SevenNet-l3i5 (machine-learned potential) gives F6KRu (space group R-3, No. 148) a formation energy of -2.16 eV per atom. HSE06 predicts that AlP (space group P42/mnm) (+1.5% biaxial strain in the (100) plane) has a calculated band gap of 2.36 eV. Experiment gives unstrained AlP (zincblende, F-43m) a band gap of 2.52 eV (300 K, indirect). HSE06 gives Al3CuNiPt (space group P3m1, No. 156) (remark: without LO-TO splitting) a highest zone-center phonon frequency of 331 cm⁻¹. PBEsol predicts that MoO12Y6 (space group R-3, No. 148) (ε_[11-20] = +1.5%, uniaxial) has a lowest optical phonon at the zone centre (negative if imaginary) of 103.8 cm⁻¹, a mean electronic relative permittivity of 4.915 and a long-wavelength refractive index (mean over directions) of 2.217. PBEsol predicts that Ti5Sn (space group Cmmm) has a resistivity at 300 K of 81.3 μΩ cm. OFR2 gives β1-Ni3Si a formation energy of -0.46 eV per atom. As measured, it has a formation enthalpy of -149 kJ/mol (298 K). HSE06 gives HgPbSe2 (space group P-4m2, No. 115) ((110) plane strained biaxially by +2%) a volume of 34.7 Å³ per atom. r2SCAN+D3(BJ) predicts that Li2H6S3O (space group Cm) (remark: doubtful: the cell and its end members may not have kept one structure) has an energy of mixing from LiH3O2 and LiH3S2 in the C2/m structure of 57.63 meV/atom. SevenNet-l3i5 (machine-learned potential) predicts that FPrS (space group P4/nmm, No. 129) (remark: without LO-TO splitting) has a highest zone-center phonon frequency of 332 cm⁻¹. r2SCAN+SOC gives TiMoSi2C4 (space group P3m1) (at 4 GPa) a volume of 11.5 Å³ per atom. PET-MAD-S 1.6+D3(BJ) (machine-learned potential) predicts that BrCdNSr (space group R-3m, No. 166) has an elastic constant C44 of 19.34 GPa, a Poisson's ratio (Hill average) of 0.310, a longitudinal speed of sound in a polycrystal of 4.180 km/s, a transverse speed of sound in a polycrystal of 2.195 km/s and an elastic Debye temperature of 266.0 K. rev-vdW-DF2 predicts that LuWN3 (space group Pm) has a calculated band gap of 0.87 eV.